DFT results

## SrHfO3 (perovskite) with vacancy concentrations of 1/8 V_Sr and 1/8 V_O per formula unit, lowest-energy configuration found, zero stress, space group Pm, pseudocubic axes a ≤ b ≤ c, single-domain response at 0 K and constant strain
r2SCAN+rVV10 with PBEsol's Born charges and ε∞ results
remark: this method missed its lab check
lowest principal static dielectric constant: 20.9
middle eigenvalue of the static dielectric tensor: 24.2
largest eigenvalue of the static dielectric tensor: 29.1

## rock-salt MgO with 2 Be for Mg in 16 formula units, one quasi-random cell, (111) film clamped to the lattice of TiN, space group P1, pseudocubic axes a ≤ b ≤ c, single domain at 0 K and fixed strain
r2SCAN+rVV10 with PBEsol's Born charges and ε∞ results
remark: this method missed its lab check; r2SCAN+rVV10 misses the rise in permittivity seen in real (Be,Mg)O films
lowest principal static dielectric constant: 9.53
middle eigenvalue of the static dielectric tensor: 10.0
largest eigenvalue of the static dielectric tensor: 10.7

## anatase TiO2:La,Cl (2 La replacing Ti, 2 Cl replacing O, 8-formula-unit cell), lowest-energy arrangement identified, zero stress, space group P-1, ideal anatase setting with a ≤ b, monodomain, clamped (constant-strain) response at 0 K
PBEsol results
remark: the same calculation in r2SCAN+rVV10 missed its lab check; the anatase cell is probably only metastable; the anatase cell is partly reconstructed
lowest principal static dielectric constant: 12.7
middle eigenvalue of the static dielectric tensor: 16.2
largest eigenvalue of the static dielectric tensor: 24.4

## rutile TiO2 codoped with 2 Al_Ti and 2 Ta_Ti per 8 f.u., lowest arrangement found, stress-free, space group Imma, the ideal rutile cell's axes a ≤ b, single domain at 0 K and fixed strain
PBEsol results
remark: the same calculation in r2SCAN+rVV10 missed its lab check; undoped rutile TiO2 comes out much too soft
lowest principal static dielectric constant: 33.5
middle eigenvalue of the static dielectric tensor: 62.6
largest eigenvalue of the static dielectric tensor: 118

## perovskite SrTiO3 with 2 Ti replaced by Sn in a supercell of 8 formula units, one quasi-random cell, stress-free, space group Cmc21, pseudocubic axes a ≤ b ≤ c, single domain at 0 K and fixed strain
r2SCAN+rVV10 with PBEsol's Born charges and ε∞ results
remark: this method missed its lab check; a very soft mode makes the permittivity uncertain along one axis; functionals disagree over twofold along one direction; the cell is polar, so this may be a frozen ferroelectric's response; its symmetry isn't settled; omits the quantum motion that keeps real SrTiO3 non-polar
lowest principal static dielectric constant: 65.5
middle eigenvalue of the static dielectric tensor: 496
largest eigenvalue of the static dielectric tensor: 4270

## perovskite SrTiO3/BaTiO3 (111) superlattice, cation planes per layer: 1/1, cell: stress-free, space group: R3m, axes: pseudocubic a ≤ b ≤ c, T: 0 K, single domain, constant strain
LDA results
remark: the same calculation in r2SCAN+rVV10 missed its lab check; functionals disagree over twofold along one direction; the cell is polar, so this may be a frozen ferroelectric's response; omits the quantum motion that keeps real SrTiO3 non-polar
lowest principal static dielectric constant: 141
middle eigenvalue of the static dielectric tensor: 308
largest eigenvalue of the static dielectric tensor: 308

## Ge-doped rutile TiO2 (1 Ge replacing Ti in 8 formula units), (110) film clamped to the lattice of SnO2, space group P1, the ideal rutile cell's axes a ≤ b, single domain at 0 K and fixed strain
LDA results
remark: the same calculation in r2SCAN+rVV10 missed its lab check; for one orientation of the dopants; the cell is polar, so this may be a frozen ferroelectric's response; undoped rutile TiO2 comes out much too soft
lowest principal static dielectric constant: 53.9
middle eigenvalue of the static dielectric tensor: 64.5
largest eigenvalue of the static dielectric tensor: 263

## (Nd, H) co-doped anatase TiO2 (1 Nd_Ti + 1 H_i in 8 f.u.), stress-free P1 cell, most stable atomic arrangement found, axes from the ideal anatase lattice (a ≤ b), evaluated for a single domain at 0 K with strain clamped
r2SCAN+rVV10 with PBEsol's Born charges and ε∞ results
remark: this method missed its lab check; the cell is polar, so this may be a frozen ferroelectric's response
lowest principal static dielectric constant: 24.4
middle eigenvalue of the static dielectric tensor: 33.9
largest eigenvalue of the static dielectric tensor: 50.7

## perovskite SrHfO3 with 1 Sc and 1 Ta both substituting for Hf per 8 formula units, lowest arrangement found, stress-free, space group P-1, pseudocubic axes a ≤ b ≤ c, single domain at 0 K and fixed strain
r2SCAN+rVV10 with PBEsol's Born charges and ε∞ results
remark: this method missed its lab check
lowest principal static dielectric constant: 28.0
middle eigenvalue of the static dielectric tensor: 29.0
largest eigenvalue of the static dielectric tensor: 33.0

## rutile cell of 12 TiO2 formula units with 2 Ti replaced with Lu and 1 O atom removed, lowest arrangement found, stress-free, space group Pm, the ideal rutile cell's axes a ≤ b, single domain at 0 K and fixed strain
LDA results
remark: the same calculation in r2SCAN+rVV10 missed its lab check; the rutile cell can't hold a distortion that may lower it; the cell is polar, so this may be a frozen ferroelectric's response; undoped rutile TiO2 comes out much too soft
lowest principal static dielectric constant: 29.4
middle eigenvalue of the static dielectric tensor: 66.9
largest eigenvalue of the static dielectric tensor: 66.9

## perovskite SrTiO3 with 1 Ba for Sr in 4 formula units, (001) film at +2% biaxial strain, space group Pmm2, pseudocubic axes a ≤ b, single domain at 0 K and fixed strain
r2SCAN+rVV10 with PBEsol's Born charges and ε∞ results
remark: this method missed its lab check; functionals give different space groups; for one orientation of the dopants; the cell is polar, so this may be a frozen ferroelectric's response; omits the quantum motion that keeps real SrTiO3 non-polar
lowest principal static dielectric constant: 34.6
middle eigenvalue of the static dielectric tensor: 69.8
largest eigenvalue of the static dielectric tensor: 99.7

## perovskite SrTiO3 with 6 Y for Sr and 6 Al for Ti in 8 formula units, one quasi-random cell, stress-free, space group Pm, pseudocubic axes a ≤ b ≤ c, single domain at 0 K and fixed strain
PBEsol results
remark: the same calculation in r2SCAN+rVV10 missed its lab check; omits the quantum motion that keeps real SrTiO3 non-polar
lowest principal static dielectric constant: 21.0
middle eigenvalue of the static dielectric tensor: 23.9
largest eigenvalue of the static dielectric tensor: 27.2

## perovskite BaTiO3 with 1 Ti replaced by Ge in a supercell of 8 formula units, fully relaxed, space group R3m, pseudocubic a ≤ b ≤ c, single-domain response at constant strain, 0 K
r2SCAN+rVV10 with PBEsol's Born charges and ε∞ results
remark: this method missed its lab check; the cell is polar, so this may be a frozen ferroelectric's response
lowest principal static dielectric constant: 48.0
middle eigenvalue of the static dielectric tensor: 75.8
largest eigenvalue of the static dielectric tensor: 75.8

## perovskite compound LaAlO3, (001) film coherently strained by 0% in plane, C2/c, pseudocubic frame with a ≤ b, monodomain at 0 K and fixed strain
r2SCAN+rVV10 with PBEsol's Born charges and ε∞ results
remark: not checked against measurements; its symmetry isn't settled
lowest principal static dielectric constant: 25.4
middle eigenvalue of the static dielectric tensor: 25.5
largest eigenvalue of the static dielectric tensor: 28.1

## rutile polymorph of TiO2, (001) film at +1% biaxial strain, space group I212121, the ideal rutile cell's axes a ≤ b, single domain at 0 K and fixed strain
PBEsol results
remark: the same calculation in r2SCAN+rVV10 missed its lab check; its symmetry isn't settled; undoped rutile TiO2 comes out much too soft
lowest principal static dielectric constant: 181
middle eigenvalue of the static dielectric tensor: 189
largest eigenvalue of the static dielectric tensor: 520

## perovskite (SrTiO3)_4 cell with Nd occupying 2 of the Sr positions and 1 more left vacant, lowest-energy configuration found, relaxed at zero stress, space group Cm, pseudocubic axes a ≤ b ≤ c, single domain, clamped, 0 K
LDA results
remark: the same calculation in r2SCAN+rVV10 missed its lab check; functionals disagree over twofold along one direction; the cell is polar, so this may be a frozen ferroelectric's response; omits the quantum motion that keeps real SrTiO3 non-polar
lowest principal static dielectric constant: 78.8
middle eigenvalue of the static dielectric tensor: 132
largest eigenvalue of the static dielectric tensor: 158